{"formula": "Al3BN2P2", "sg": "P3m1", "case": "neutral O interstitial (O_i), 32-atom cell", "xc": "DFT-PBEsol", "DOS near EF (about ±0.4 eV) [states/eV per atom]": 0.078}